| Formula | System | Theory | Remark | Result |
|---|---|---|---|---|
| gas-phase dissociative ionization e⁻ + SnMe(NMe2)2 → SnMe(NMe2)⁺ + NMe2 + 2 e⁻ | - | ωB97M-V//ωB97X-D3(BJ) | not checked against measurements | 0 K thermochemical limit for the reaction 8.51 eV |
| a free-standing (211) film of 2 cation layers cut from antipolar orthorhombic (Pbca) ZrO2 | indexed on a 10.1 × 5.3 × 5.1 Å cell, bare | one-shot HSE06 on r2SCAN+rVV10 orbitals and geometries | not checked against measurements; it may have no barrier to the lower form; only metastable; the k-mesh can miss a band edge | E_vac − E_VBM averaged over both surfaces 7.67 eV; electron affinity referenced to the mean vacuum level of the two surfaces 2.48 eV; theoretical band gap (counting any surface states) 5.19 eV |
| gas-phase dissociation BHMeCl⁺ → BMeCl⁺ + H | - | ωB97M-V//ωB97X-D3(BJ) | not checked against measurements | dissociation energy at 0 K 0.36 eV |
| NH₂/NH-terminated amorphous Si₃N₄ (4.3 NH₂/nm², 4.3 NH/nm²) | reaction N-H* + Hf(NMe2)4 → N-Hf(NMe2)3* + HNMe2 (Hf(NMe2)4 = tetrakis(dimethylamido)hafnium) at a full inhibitor layer of butyltrihydroxysilane (bound by Si(nBu)(OH)3 + NH2* → SiC4H11O3* + NH3; 3.4 per nm²), less one molecule per cell,, surface cell area 1.16 nm², p = 10 Pa | transition-state theory on r2SCAN+rVV10 | not checked against measurements; an unconfirmed saddle; its edge-sharing tetrahedra may be unusually reactive; one patch of a glass that a learned potential made; the reference layer relaxed to a lower form; the separated products may be too high; the slab has a lower form; with estimated vibrations | log10(net TOF / s⁻¹) at 150 °C, without competing reactions -8.5; log10(net TOF / s⁻¹) at 250 °C, without competing reactions -8.1; log10(net TOF / s⁻¹) at 350 °C, without competing reactions -7.9 |